First-principles data

At the RPBE//rev-vdW-DF2 level, Al(CH3)3 on Al-terminated Al3Ti(110) with 8.6 Br atoms per nm² preadsorbed (1.4 nm² cell) (remark: the same calculation in rev-vdW-DF2 missed its lab check on clean surfaces; the surface itself rearranges; the layer rearranges into a lower form than its reference; an adsorbed state may be short-lived; it may split as it lands; the layer has a lower arrangement that the search missed; may include a further rebuilding of the surface) shows a ΔE_ads (negative for stable adsorption) of 0.17 eV.
According to RPBE-D3//r2SCAN+rVV10, iPrOH adsorbed on chlorinated rutile TiO2(110), with 2.6 terminal Cl and 2.6 bridging Cl per nm² (coverage 0.87 per nm², intact) (remark: not checked against measurements; depends on the slab's thickness) has a binding energy to the surface (negative if bound) of -1.28 eV.
According to RPBE-D3//r2SCAN+rVV10, CH3 adsorbed on bare monoclinic HfO2(-111) (coverage 0.76 per nm², intact) (remark: not checked against measurements) has a binding energy to the surface (negative if bound) of -0.44 eV.
At the RPBE-D3//r2SCAN+rVV10 level, MoO2Cl2 adsorbed on bare diamond(100), with symmetric dimers (2×1) (coverage 0.99 per nm², intact) (remark: the same calculation in r2SCAN+rVV10 missed its lab check; partly dissociated, with a bond stretched by over 18%) shows a binding energy to the surface (negative if bound) of -2.33 eV.
At the r2SCAN+rVV10//rev-vdW-DF2 level, atomically adsorbed chlorine on Nb-covered NbSi2(10-12) (Si-terminated, initial Nb coverage 16.9 per nm²) (1.53 nm² cell) (remark: the same calculation in rev-vdW-DF2 missed its lab check on clean surfaces; the surface itself rearranges; the layer rearranges into a lower form than its reference; an adsorbed state may be short-lived; the layer is metastable) shows a ΔE_ads (negative for stable adsorption) of -5.25 eV and a weakening of adsorption relative to the clean surface (positive if weaker) of -1.44 eV.
At the r2SCAN+rVV10 level, AlEt3 adsorbed on a free monolayer of WS2 (coverage 0.72 per nm², intact) (remark: not checked against measurements; counts from the monomer, though the vapour can be largely dimers) shows a binding energy to the surface (negative if bound) of -0.74 eV.
At the r2SCAN+rVV10 in VASP level, C2H4 on an initially clean (10-10) surface of GaN (coverage 1.01 per nm², intact) (remark: not checked against measurements) shows a binding energy to the surface (negative if bound) of -1.78 eV.
According to r2SCAN+rVV10, CH4 adsorbate on Ge(110) with a complete Ge–H termination layer (coverage 0.74 per nm², intact) (remark: not checked against measurements) has a binding energy to the surface (negative if bound) of -0.10 eV.
At the r2SCAN+rVV10//rev-vdW-DF2 level, Ir(C2H4)2(acac) adsorbed on Ir(211) precovered with 2.2 B per nm² (1.82 nm² cell, acac: acetylacetonate) (remark: the same calculation in rev-vdW-DF2 missed its lab check on clean surfaces; it may split as it lands) shows a ΔE_ads (negative for stable adsorption) of -3.72 eV and a weakening of adsorption relative to the clean surface (positive if weaker) of 0.20 eV.
At the r2SCAN+rVV10//rev-vdW-DF2 level, SiH4* on Si-terminated RhSi(011) (MnP prototype, b < a < c) at a preadsorbed Si coverage of 12.6 nm⁻² (1.58 nm² cell) (remark: the same calculation in rev-vdW-DF2 missed its lab check on clean surfaces; the search may have missed a lower arrangement of the layer) shows a ΔE_ads (negative for stable adsorption) of -0.26 eV.
At the RPBE-D3//r2SCAN+rVV10 level, dicobalt hexacarbonyl tert-butylacetylene adsorbed on bare hexagonal La2O3(0001) (coverage 0.83 per nm², intact) (remark: not checked against measurements) shows a binding energy to the surface (negative if bound) of -0.78 eV.
At the optB88-vdW//rev-vdW-DF2 level, Ru(cymene)(tmm) adsorbed on Ru(0001) precovered with 5.0 O per nm² (1.59 nm² cell, cymene: p-cymene, tmm: trimethylenemethane) (remark: the same calculation in rev-vdW-DF2 missed its lab check on clean surfaces) shows a ΔE_ads (negative for stable adsorption) of -1.64 eV and a weakening of adsorption relative to the clean surface (positive if weaker) of 0.10 eV.